Simulation summary

Within AM05, tetragonal ScNiRhSi2 [I-4m2, No. 119] is found to have a formation energy of -0.95 eV/atom.